| formula | symmetry | case | functional | remark | result |
|---|---|---|---|---|---|
| Ag8Hg4Ge4PS15 | Cm | - | DFT-HSE06 | doubtful | calculated widest gap near the Fermi level 0.690 eV |
| RhTeBr | P2_1/m, monoclinic | two-dimensional crystal, layer count 4 | EV93 | - | ionization potential 5.37 eV |
| Al7Ag | Fm-3m, cubic | Al-site Sn (Sn_{Al}) (next to 2 Ag and 10 Al), substituted fraction x = 1/28 | DFT-HSE06 | - | substitution energy 0.66 eV |
| FeSeS | P2_1/c, monoclinic | neutral Se-on-S antisite (Se_{S}), 24-atom host supercell, chemical potentials taken from the elemental phases | SCAN | doubtful: it includes the strain energy of another functional's geometry | formation energy 0.47 eV |